Computed values

[r²SCAN] B2PSb (R3m), +3% biaxial strain in the (0001) plane: strain normal to the (0001) plane = -0.664 %
[r²SCAN] TiW (I4/mmm): density of states within about 0.2 eV of the Fermi level = 1.353 states/eV per atom
[r²SCAN] TiIr7 (Fm-3m), +2% biaxial strain in the (001) plane, other dimensions held: lowest optical phonon at the zone centre (negative if imaginary) = 92.77 cm⁻¹
[HSE] Hf3Mg2 (R-3m): computed band gap = 0.0 eV